Relaxed structures from a DFT study of one F atom on free-standing monolayer 1H-WSe2 with two Se vacancies, one in each face and as close as they can be

They can include metastable forms, forms that only their symmetry keeps from distorting, and reference structures, such as a clean host or a free molecule. Many lattices were held, and may come from another functional. Learned potentials proposed many of the starting structures, and made any amorphous part.

A sheet (1 F, 52 Se and 27 W atoms, net moment 1 μB), relaxed in r2SCAN+rVV10:
80
Lattice="14.869 8.5846 0 -14.869 8.5846 0 0 0 17" pbc="T T F"
Se -1.594 2.785 6.823
Se 1.588 2.782 6.824
Se -4.935 2.86 6.825
Se 4.931 2.859 6.823
Se -6.619 5.735 6.819
Se -3.294 5.705 6.826
Se -0.002 5.707 6.832
Se 3.29 5.703 6.826
Se 6.616 5.735 6.819
Se -9.957 5.754 6.829
Se 9.956 5.755 6.829
Se -8.305 8.6 6.819
Se -4.961 8.596 6.822
Se -1.652 8.59 6.828
Se 1.649 8.589 6.828
Se 4.959 8.595 6.823
Se 8.303 8.6 6.819
Se -6.606 11.463 6.82
Se -3.282 11.481 6.83
Se -0.001 11.469 6.837
Se 3.28 11.479 6.83
Se 6.604 11.462 6.821
Se 1.569 14.395 6.849
Se -11.721 8.619 6.855
Se 11.72 8.623 6.859
Se -1.566 14.398 6.853
W -1.422 0.932 8.494
W 1.415 0.919 8.489
W -6.604 3.824 8.479
W -3.277 3.79 8.491
W -0.003 3.791 8.502
W 3.273 3.788 8.489
W 6.6 3.823 8.478
W -8.284 6.693 8.479
W -4.956 6.678 8.478
W -1.651 6.673 8.488
W 1.648 6.672 8.487
W 4.953 6.676 8.478
W 8.282 6.693 8.478
W -9.965 9.547 8.488
W -6.629 9.548 8.476
W -0.001 9.548 8.492
W 6.626 9.547 8.476
W 9.961 9.548 8.49
W -3.304 9.557 8.483
W 3.301 9.555 8.483
W -4.945 12.423 8.483
W -1.632 12.44 8.504
W 1.631 12.439 8.504
W 4.943 12.422 8.484
W -3.243 15.29 8.497
W 3.242 15.287 8.497
W 0.007 15.403 8.541
F -0.004 17.149 9.869
Se -4.947 2.865 10.143
Se 4.943 2.864 10.141
Se -6.619 5.735 10.136
Se -3.304 5.712 10.143
Se 3.3 5.709 10.141
Se 6.616 5.734 10.135
Se -9.941 5.75 10.143
Se 9.94 5.751 10.143
Se -11.68 8.62 10.133
Se -8.294 8.599 10.139
Se -4.968 8.594 10.134
Se -1.659 8.589 10.147
Se 1.656 8.588 10.147
Se 4.965 8.593 10.134
Se 8.291 8.598 10.14
Se 11.676 8.621 10.134
Se -6.61 11.459 10.135
Se -3.298 11.468 10.148
Se 3.296 11.466 10.148
Se 6.607 11.459 10.137
Se -1.625 2.8 10.164
Se 1.62 2.793 10.159
Se -0.001 5.718 10.155
Se -0.001 11.457 10.159
Se -1.612 14.361 10.179
Se 1.613 14.357 10.181

A sheet (1 F, 52 Se and 27 W atoms, net moment 1 μB), relaxed in r2SCAN+rVV10:
80
Lattice="14.869 8.5846 0 -14.869 8.5846 0 0 0 17" pbc="T T F"
Se -1.589 2.727 5.982
Se 1.6 2.725 5.974
Se -4.937 2.851 5.959
Se -9.941 5.739 5.964
Se -6.607 5.724 5.963
Se -3.284 5.694 5.959
Se 0.007 5.674 5.98
Se 3.295 5.686 5.966
Se 6.623 5.725 5.964
Se -11.7 8.6 5.968
Se -8.291 8.588 5.961
Se -4.947 8.586 5.968
Se -1.64 8.571 5.974
Se 1.657 8.572 5.972
Se 4.963 8.582 5.97
Se 8.31 8.59 5.969
Se 11.718 8.597 5.977
Se -9.917 11.433 5.956
Se -6.593 11.448 5.963
Se 6.606 11.447 5.964
Se -3.27 11.472 5.967
Se 0.008 11.459 5.967
Se 3.284 11.471 5.967
Se -4.914 14.323 5.966
Se -1.556 14.417 5.976
Se 1.573 14.417 5.971
W 0.01 3.737 7.644
W -6.602 3.81 7.621
W -3.283 3.779 7.614
W 3.291 3.759 7.618
W -1.64 6.647 7.632
W -11.614 6.706 7.621
W -8.275 6.681 7.62
W -4.943 6.667 7.622
W 1.653 6.652 7.632
W 4.955 6.661 7.623
W 8.29 6.679 7.623
W -13.455 9.388 7.62
W 13.486 9.38 7.628
W -9.962 9.536 7.618
W -6.617 9.535 7.62
W -3.29 9.55 7.626
W 0.01 9.54 7.629
W 3.305 9.548 7.626
W 6.63 9.536 7.623
W 9.986 9.537 7.628
W -8.257 12.395 7.619
W -4.932 12.411 7.624
W -1.614 12.446 7.626
W 1.629 12.447 7.625
W 4.946 12.412 7.623
W -3.242 15.288 7.627
W 0.011 15.546 7.624
Se -1.562 2.682 9.268
Se 1.629 2.723 9.273
Se -4.939 2.852 9.28
Se -9.94 5.741 9.278
Se -6.611 5.724 9.278
Se -3.291 5.691 9.284
Se 0.007 5.681 9.295
Se 3.302 5.679 9.282
Se 6.623 5.721 9.279
Se -11.699 8.6 9.273
Se -8.292 8.589 9.278
Se -4.953 8.585 9.278
Se -1.644 8.575 9.285
Se 1.661 8.576 9.287
Se 4.966 8.58 9.279
Se 8.307 8.588 9.281
Se 11.712 8.594 9.281
Se -9.916 11.432 9.279
Se -6.597 11.447 9.278
Se 6.607 11.448 9.28
Se -3.272 11.473 9.284
Se 0.008 11.462 9.288
Se 3.287 11.473 9.283
Se -4.917 14.322 9.283
Se -1.555 14.419 9.276
Se 1.573 14.421 9.275
F -0.739 2.204 11.044

A sheet (1 F, 52 Se and 27 W atoms, net moment 1 μB), relaxed in r2SCAN+rVV10:
80
Lattice="14.869 8.5846 0 -14.869 8.5846 0 0 0 17" pbc="T T F"
Se 1.58 2.738 6.838
Se -1.617 2.778 6.829
Se 4.927 2.846 6.82
Se -4.942 2.855 6.83
Se -6.617 5.726 6.821
Se -3.298 5.698 6.828
Se -0.005 5.688 6.829
Se 3.285 5.684 6.82
Se 6.616 5.723 6.817
Se 9.96 5.751 6.828
Se -11.705 8.583 6.835
Se -8.303 8.589 6.82
Se -4.96 8.59 6.821
Se -1.652 8.581 6.823
Se 1.649 8.576 6.82
Se 4.958 8.579 6.819
Se 8.301 8.592 6.824
Se 6.605 11.449 6.822
Se -6.605 11.454 6.817
Se -3.278 11.479 6.823
Se 0 11.463 6.829
Se 3.285 11.464 6.826
Se 4.925 14.321 6.828
Se 1.6 14.382 6.826
Se 11.704 8.627 6.862
Se -1.546 14.41 6.862
W -1.48 0.944 8.525
W -6.608 3.818 8.484
W -3.285 3.787 8.497
W -0.02 3.771 8.499
W 3.269 3.77 8.485
W 6.599 3.81 8.475
W -8.28 6.681 8.481
W -4.957 6.674 8.479
W -1.652 6.665 8.485
W 1.646 6.658 8.481
W 4.948 6.66 8.474
W 8.281 6.681 8.479
W 11.624 6.713 8.494
W -13.436 9.405 8.474
W -9.971 9.532 8.485
W -6.626 9.541 8.475
W 0.001 9.54 8.484
W 3.3 9.54 8.478
W 6.621 9.534 8.478
W 9.955 9.544 8.497
W -3.301 9.553 8.478
W -4.942 12.417 8.479
W -1.627 12.435 8.496
W 1.637 12.432 8.495
W 4.946 12.407 8.483
W 3.257 15.268 8.498
W 0.083 15.423 8.52
F 14.846 8.574 9.864
Se 1.61 2.756 10.137
Se 4.938 2.851 10.137
Se -9.931 5.732 10.147
Se -6.617 5.73 10.14
Se -3.306 5.714 10.144
Se -0.001 5.703 10.148
Se 3.293 5.692 10.137
Se 6.613 5.72 10.133
Se 9.946 5.743 10.139
Se -11.676 8.6 10.138
Se -8.293 8.592 10.137
Se -4.963 8.593 10.133
Se -1.655 8.584 10.14
Se 1.653 8.575 10.14
Se 4.958 8.575 10.132
Se 8.283 8.585 10.142
Se 6.605 11.444 10.14
Se -6.609 11.453 10.133
Se -3.292 11.467 10.142
Se 0 11.451 10.149
Se 3.294 11.45 10.142
Se -1.64 2.816 10.183
Se -4.954 2.861 10.151
Se 11.651 8.608 10.157
Se 1.617 14.344 10.18
Se -1.586 14.374 10.152
